First-principles data

Q: What does r2SCAN give for a (1 1 0)-oriented PtIr$_3$ surface [P4/mmm] (3.8-Å-thick slab)?
A: The average nearest-neighbor distance is 2.592 Å, the height difference between the highest and lowest nuclei in the film is 1.921 Å and the min. internuclear distance is 2.557 Å.

Task: estimate the HSE06 result for a neutral missing Ge atom (V$_{\mathrm{Ge}}$) (6-fold site) in SnGe$_3$Si$_2$N$_8$ [C2/m] (cell size N$_{atoms}$ = 28).
Answer: calculated E$_{gap}$ (HOMO-LUMO) 0.062 eV, total spin magnetic moment of the cell 4 μB and max. atomic spin moment m$_s$ 0.597 μB